Computed values

| formula | space group | case | theory | remark | result |
|---|---|---|---|---|---|
| AmP | Fm-3m | (110) surface, 10.0 Å film | r2SCAN | - | magnetic moment 3.00 Bohr magnetons per atom |
| (11-20) Pb3CdS2Se2 surface | R-3m | 8.3 Å thick | PBEsol | - | theoretical direct band gap 1.361 eV |
| SrNiCuZn | R3m | Mn substituting for Ni, 1 in 8 | WC | - | density of electronic states g(E) within roughly 0.4 eV on either side of the Fermi level 0.540 states/eV per atom; near-EF spin polarization -5.91 %; total spin moment per cell 3.801 Bohr magnetons; maximum local spin moment 3.653 Bohr magnetons |
| Bi2Se2Te | R3m | sheet, 1 layer | HISS | doubtful | CBM depth below vacuum 4.42 eV |
| Sr4PbSe5 | I4/m | - | GW (G0W0 from PBEsol) | - | theoretical direct band gap 2.801 eV |
| (11-20) Pd2AgCuIn surface | R3m | 8.7 Å thick | r2SCAN | - | shortest interatomic distance 2.445 angstrom |
| HfTi6Sn4 | R-3m | neutral hafnium vacancy, 44-site supercell | HSE06 | - | density of electronic states g(E) within roughly 0.4 eV on either side of the Fermi level 0.718 states/eV per atom |
| CaPt4Ga6 | P-6m2 | platinum-site silver (10-fold site), substitution level 1/12 | PBEsol | doubtful | energy of substitution 1.38 eV |